DFT results

When Pb₄S₂SeTe (C2/m, #12) is calculated with LDA (remark: doubtful: it includes the strain energy of another functional's geometry), the ΔHf is -0.50 eV per atom. We ran PBEsol on Ti₄N₃ (Cmmm, #65) and found that its ΔHf is -1.76 eV per atom. We ran r²SCAN+SOC on GaCd₂Ag (R3m, #160) and found that its ΔHf is 0.03 eV per atom. We ran HSE06 on ZnAu₃Y₂ (R3̄m, #166) and found that its ΔHf is -0.60 eV per atom.